D022 Pd3Ta (I4/mmm), point defect Ti(Pd) (site 1 of 2), 1 in 27
functional: r2SCAN meta-GGA
substitution energy: 0.71 eV

CrPd14Te (P4/mmm), neutral point defect Te(Pd) (site 1 of 5), 32-atom cell, from the pure elements
functional: r2SCAN+rVV10
defect formation enthalpy ΔHf: -0.83 eV

Al8CoRh7 (I4/mmm), close pair
functional: HSE06 hybrid DFT
electronic density of states near the Fermi level (within about 0.4 eV): 0.205 states/eV per atom

AlTi2Zn (P4/mmm), neutral point defect Al(Zn), 32-atom cell, from the pure elements
functional: TM
remark: doubtful: it includes the strain energy of another functional's geometry
defect formation enthalpy ΔHf: -0.37 eV

Cs2PdSb2(010) surface (Cmcm), 22.6 Å film
functional: HLE17
valence band maximum below the vacuum level: 2.87 eV

CaO7Ti2Zr (C2), point defect P(O) (site 3 of 4), 1 in 21
functional: DFT-LDA
net spin magnetisation per cell: 1 μB
largest on-site spin moment: 0.838 μB

ilmenite CdSnO3 (R-3)
functional: HSE06 hybrid DFT
calculated widest gap in the density of states around EF: 2.836 eV
calculated energy gap between occupied and unoccupied states: 2.836 eV
experiment: band gap 3.07 eV (ilmenite)

Hf4InSn (P4/mcc), point defect Ta(Hf), 1 in 16
functional: MACE-MPA-0 (machine-learned potential)
substitution energy: 0.74 eV

C4Mo3Ta3(110) surface (P4mm), 4.4 Å film
functional: r2SCAN meta-GGA
average distance from each atom to its closest neighbor: 2.101 angstrom
film thickness t from the outermost nuclear positions: 2.504 angstrom
shortest nearest-neighbor distance: 2.075 angstrom

NbRh (P4/mmm), point defect Re(Nb), 1 in 16
functional: r2SCAN meta-GGA
electronic density of states near the Fermi level (within about 0.4 eV): 0.754 states/eV per atom

AlGa2NP2 (Cm), neutral point defect V(Ga) (site 1 of 4), 36-atom cell, from the pure elements
functional: r2SCAN+rVV10
defect formation enthalpy ΔHf: 0.96 eV

MoReS2Se2 (Pm)
functional: r2SCAN+D3(BJ)
mean interlayer spacing ⟨d⟩: 6.372 angstrom

HfO8Ti2V (Immm)
functional: GGA-PBEsol
longitudinal wave velocity of the polycrystalline aggregate: 7.918 km/s
transverse elastic wave velocity in the polycrystal: 4.229 km/s
θD^el: 638.6 K

CaRuCoSi2 (I-4m2), Pt substituting for Co, 1 in 5
functional: HISS
electronic density of states near the Fermi level (within about 0.4 eV): 0.317 states/eV per atom

Pd9Ta2V (P4/mmm), neutral point defect Pd(Ta), 24-atom cell
functional: DFT-LDA
remark: not the ground state
electronic density of states near the Fermi level (within about 0.4 eV): 0.659 states/eV per atom
near-EF spin polarization: 47.32 %
net spin magnetisation per cell: 2.582 μB
largest on-site spin moment: 1.636 μB

AgMo6Pt (Pm-3)
functional: r2SCAN meta-GGA
electronic density of states near the Fermi level (within about 0.4 eV): 0.893 states/eV per atom

IrPtSi2Zr2(100) surface (Pmn21), 7.8 Å film
functional: optB88-vdW
electronic density of states near the Fermi level (within about 0.2 eV): 0.736 states/eV per atom

Al4Ca2Ga3Zn (P-4m2), neutral point defect V(Ga) (4-fold site), 30-atom cell, from the pure elements
functional: GGA-PBEsol
defect formation enthalpy ΔHf: 0.75 eV

AlNi4Si3Y2 (P-4m2), neutral point defect V(Si) (4-fold site), 30-atom cell, from the pure elements
functional: r2SCAN+SOC
remark: doubtful: it includes the strain energy of another functional's geometry
defect formation enthalpy ΔHf: 3.51 eV

Al2In4Sr3(010) surface (C2/m), 9.7 Å film
functional: HISS
workfunction: 3.70 eV

MoReS6Ti, neutral point defect Mo(S) (next to 2 Mo and 1 Ti) in a sheet, 27-atom cell
functional: r2SCAN+SOC
electronic density of states near the Fermi level (within about 0.4 eV): 0.205 states/eV per atom

W2MoVTe8 (Imm2), neutral W vacancy, 24-atom cell, from the pure elements
functional: r2SCAN+rVV10
defect formation enthalpy ΔHf: 2.59 eV

ordered Sc3Ga0.25Al0.75 (P4/mmm), neutral point defect V(Sc) (site 3 of 5), 32-atom cell, from the pure elements
functional: HSE06 hybrid DFT
remark: doubtful: it includes the strain energy of another functional's geometry
defect formation enthalpy ΔHf: 1.23 eV

hexagonal B2Mg, point defect Nb(Mg), 12.5% Nb
functional: r2SCAN meta-GGA
electronic density of states near the Fermi level (within about 0.4 eV): 0.259 states/eV per atom

Bi4Ca2Sn (I4/mmm), neutral point defect V(Bi), 28-atom cell
functional: HSEsol
electronic density of states near the Fermi level (within about 0.4 eV): 0.410 states/eV per atom

L12 Ni3Sn, point defect Nb(Sn), 1 in 8
functional: MS-B86bl
electronic density of states near the Fermi level (within about 0.4 eV): 0.642 states/eV per atom

Cs3FH2(110) surface (I4/mmm), 6.1 Å film
functional: r2SCAN meta-GGA
valence band maximum below the vacuum level: 3.15 eV

Ag2BiSnTe4 (P2/m), point defect Sb(Bi), 1 in 4
functional: HISS
electronic density of states near the Fermi level (within about 0.4 eV): 0.208 states/eV per atom

Ba3O9Ti2Zr (Amm2), point defect S(O) (next to 1 Ti), 1 in 18
functional: HSE06 hybrid DFT
remark: doubtful: it includes the strain energy of another functional's geometry
substitution energy: 3.35 eV

CaNi3Al2 (P6/mmm), neutral Ca vacancy, 36-atom cell
functional: GGA-PBEsol
electronic density of states near the Fermi level (within about 0.4 eV): 0.494 states/eV per atom

ordered GeSe0.5Te0.5 (Pmc21), nanosheet, 1 layer
functional: rev-vdW-DF2
energy of cleavage: 0.44 J m-2

BiCsSn(11-20) surface (P63mc), 9.2 Å film
functional: r2SCAN meta-GGA
surface energy per unit area: 0.32 J m-2